DFT results

We ran r²SCAN on La₂Ir₃PtAl₄ in P4̄m2 and found that its interband contribution to ε2 at 3 eV is 14 and its interband contribution to ε2 at 5 eV is 7.1.
We ran r²SCAN on Sc2Ni2Cu in C2/c and found that its interband contribution to ε2 at 3 eV is 13 and its interband contribution to ε2 at 5 eV is 7.7.
We ran r²SCAN on CrMnRu in Imma and found that its interband contribution to ε2 at 3 eV is 25 and its interband contribution to ε2 at 5 eV is 11.
When BaIr₃Ga₂ in P6/mmm is calculated with r²SCAN, the interband contribution to ε2 at 3 eV is 7.5 and the interband contribution to ε2 at 5 eV is 4.7.